{"compound": "fluorine-on-oxygen substitutional defect in InGaZnO₄ (amorphous)", "system": "where the host O had one 1.91 Å bond to Zn and three bonds to In of 2.09, 2.18 and 2.27 Å", "method": "DFT (r2SCAN)", "remark": "a learned potential made the glass; not checked against measurements; one site in one model", "Fermi level, counted upwards from the conduction band minimum, at which the ion takes two electrons and parts into a neutral O vacancy and a distant ion (charge +1) [eV]": 0.45}